Task: estimate the r2SCAN result for a Ta2NiP(10-1) slab (P2_1/m, no. 11) (outermost layer P, subsurface Ta).
Answer: mean in-plane tensile surface stress 2.0 N/m

Task: estimate the r2SCAN result for a BiHfSbO6(0001) slab (P-31c, no. 163) (outermost layer a half-occupied layer of Bi, subsurface 3 O).
Answer: mean in-plane tensile surface stress -0.6 N/m

Q: What does r2SCAN give for a hexagonal CoS(11-20) slab (outermost layer CoS, subsurface CoS)?
A: The mean in-plane tensile surface stress is 0.7 N/m.

Task: estimate the r2SCAN result for a Mn2RuSi(110) slab (F-43m, no. 216) (outermost layer Mn2RuSi, subsurface Mn2RuSi).
Answer: mean in-plane tensile surface stress 1.5 N/m

Task: estimate the r2SCAN result for a Chevrel-phase HgMo6S8(11-20) slab (outermost layer S, subsurface MoS).
Answer: mean in-plane tensile surface stress 0.4 N/m

Task: estimate the r2SCAN result for the (010) surface of BaFeN2 (Cmce) (ending in Fe over 2 N).
Answer: mean in-plane tensile surface stress -0.3 N/m

Q: What does r2SCAN give for a CaPt4Au(110) slab (F-43m, no. 216) (outermost layer a half-occupied layer of Pt, subsurface CaPt2Au)?
A: The mean in-plane tensile surface stress is 1.0 N/m.

Task: estimate the r2SCAN result for a Ba3CaBi2O9(0001) slab (P-3m1, no. 164) (outermost layer a half-occupied layer of Ca, subsurface Ba).
Answer: mean in-plane tensile surface stress 0.1 N/m

Task: estimate the r2SCAN+rVV10 result for the (10-10) surface of cinnabar (HgS) (P3_221, no. 154) (outermost layer a half-occupied layer of S, subsurface Hg).
Answer: mean in-plane tensile surface stress 0.1 N/m

Q: What does r2SCAN give for an Ag3AsO4(100) slab (P-43n, no. 218) (outermost layer a half-occupied layer of Ag, subsurface 2 O)?
A: The mean in-plane tensile surface stress is 1.4 N/m.

Q: What does r2SCAN give for a LuNiGa4(112) slab (Cmcm, no. 63) (outermost layer Ga, subsurface Ni)?
A: The mean in-plane tensile surface stress is 1.7 N/m.

Task: estimate the r2SCAN+rVV10 result for the (010) surface of Y5PTe5 (C2/m) (ending in Y5PTe5 over Y5PTe5).
Answer: mean in-plane tensile surface stress 1.1 N/m

Task: estimate the r2SCAN result for a MgP2(101) slab (P4_32_12, no. 96) (outermost layer MgP, subsurface P).
Answer: mean in-plane tensile surface stress 0.9 N/m

Q: What does r2SCAN give for a CaPtGa2(001) slab (Cmcm, no. 63) (outermost layer Ga, subsurface CaPt)?
A: The mean in-plane tensile surface stress is 0.6 N/m.

Task: estimate the r2SCAN+rVV10 result for the (010) surface of Pb3SnTe4 (Pmn21) (ending in 2 Te over 2 Pb).
Answer: mean in-plane tensile surface stress 0.3 N/m

Task: estimate the r2SCAN+rVV10 result for the (100) surface of Hg2CdTe2Se (Cmc21) (ending in HgTe over CdSe).
Answer: mean in-plane tensile surface stress 0.5 N/m